Calculated properties

| Crystal | Functional | Remark | log10 of the forward rate coefficient in s⁻¹ at 200 °C | log10 of the forward rate coefficient in s⁻¹ at 300 °C | log10 of the forward rate coefficient in s⁻¹ at 400 °C | 300 °C reverse rate constant per site at unit coverages, log10(k/s⁻¹) |
|---|---|---|---|---|---|---|
| the reaction CHCHC* → CHC* + CH* on Ru(10-11) | harmonic transition-state theory on RPBE//rev-vdW-DF2 | - | 7.4 | 8.4 | 9.1 | 2.0 |
| CH$_{2}$CC(ads) → CH$_{2}$(ads) + C2(ads) on Mo(111) | harmonic transition-state theory on rev-vdW-DF2 | this method missed its lab check on barriers | 4.7 | 6.2 | 7.2 | 4.6 |